Simulation summary

PBEsol run on CaIn2GeO6 (R-3), ordering with R-3 symmetry, 20% of pairs unlike finished: energy relative to the R-3 order with 40% unlike pairs = 6.675 meV/atom